formula	symmetry	theory	result
TaMo6	I4/mmm, tetragonal	r²SCAN	interband ε2 (3 eV) 23; interband ε2 (5 eV) 18
UMn2	Fd-3m	r²SCAN	interband ε2 (0.5 eV) 71; interband ε2 (0.75 eV) 56; interband ε2 (1 eV) 61; interband ε2 (1.25 eV) 54; interband ε2 (1.5 eV) 54; interband ε2 (2 eV) 28
Zr2GaAl3	R-3m, rhombohedral	r²SCAN	interband ε2 (3 eV) 19; interband ε2 (5 eV) 13
Sc3TlC	Pm-3m, cubic	r²SCAN	interband ε2 (3 eV) 17; interband ε2 (5 eV) 10
YSc2Pd4In	R-3m	r²SCAN	interband ε2 (0.5 eV) 89; interband ε2 (0.75 eV) 45; interband ε2 (1 eV) 27; interband ε2 (1.25 eV) 16; interband ε2 (1.5 eV) 12; interband ε2 (2 eV) 7.7
Ca2MgCu3	R-3m, rhombohedral	r²SCAN	interband ε2 (3 eV) 5.4; interband ε2 (5 eV) 4.0
Ba2CuAu6Bi	C2/m	r²SCAN	interband ε2 (3 eV) 8.5; interband ε2 (5 eV) 5.4
La2Ni2Rh	Immm	r²SCAN	interband ε2 (3 eV) 19; interband ε2 (5 eV) 8.0
La8In	C2/m	r²SCAN	interband ε2 (3 eV) 8.9; interband ε2 (5 eV) 3.8
Ca2Ag3AuAl4	P-4m2, tetragonal	r²SCAN	interband ε2 (3 eV) 5.0; interband ε2 (5 eV) 4.8
Sr2Ni4InAs3	P-4m2, tetragonal	r²SCAN	interband ε2 (3 eV) 6.4; interband ε2 (5 eV) 7.2
MgPd6Zn5	Cmmm, orthorhombic	r²SCAN	interband ε2 (0.5 eV) 23; interband ε2 (0.75 eV) 17; interband ε2 (1 eV) 15; interband ε2 (1.25 eV) 13; interband ε2 (1.5 eV) 11; interband ε2 (2 eV) 9.8
CeMnSi2	Cmcm, orthorhombic	r²SCAN	interband ε2 (0.5 eV) 61; interband ε2 (0.75 eV) 44; interband ε2 (1 eV) 35; interband ε2 (1.25 eV) 26; interband ε2 (1.5 eV) 23; interband ε2 (2 eV) 19
HfTiMn2	P4/mmm, tetragonal	r²SCAN	interband ε2 (0.5 eV) 36; interband ε2 (0.75 eV) 26; interband ε2 (1 eV) 20; interband ε2 (1.25 eV) 15; interband ε2 (1.5 eV) 11; interband ε2 (2 eV) 10
Sr2PtAg	P21/m	r²SCAN	interband ε2 (0.5 eV) 31; interband ε2 (0.75 eV) 16; interband ε2 (1 eV) 9.3; interband ε2 (1.25 eV) 11; interband ε2 (1.5 eV) 15; interband ε2 (2 eV) 14
HfNiSb	P-6m2	r²SCAN	interband ε2 (3 eV) 13; interband ε2 (5 eV) 10